1. Sc5Ag2Si8 (No. 44): r2SCAN density 4.22 g/cm³, energy above the convex hull of competing phases 166 meV/atom, cohesive energy per atom 4.63 eV per atom, D(EF) 0.45 per eV per atom
2. Ag2CdGeS4 (No. 82): r²SCAN+rVV10 density 4.84 g/cm³, energy above the convex hull of competing phases -7 meV/atom, cohesive energy per atom 3.42 eV per atom [measured: Ag2CdGeS4 (orthorhombic): density 4.827 g/cm³ (calculated from X-ray cell)]
3. La3AgO (No. 63): r2SCAN density 6.97 g/cm³, cohesive energy per atom 4.80 eV per atom
4. TbPdSb2 (No. 129): r2SCAN density 8.97 g/cm³, energy above the convex hull of competing phases 68 meV/atom, D(EF) 0.54 per eV per atom